Simulation summary

TPSS predicts that PoSbBr in P3m1, No. 156 (remark: doubtful: it includes the strain energy of another functional's geometry) has an E_f of -0.35 eV per atom.
PBEsol+SOC gives RhCs4O4 in C2/m, No. 12 a largest local magnetic moment (spin contribution) of 1.524 μ_B and a maximum on-site orbital magnetic moment (absolute value) of 0.088 μ_B.
DFT (PBEsol) predicts that the (110) surface of ZrRuCoGa in F-43m (6.5 Å film) has a workfunction of 4.30 eV.
hybrid DFT (HSE06) gives neutral V_F (site 3 of 4) in KHTeOF4 in P2_1, No. 4 (32-atom cell, from the pure elements) a formation enthalpy of 4.51 eV.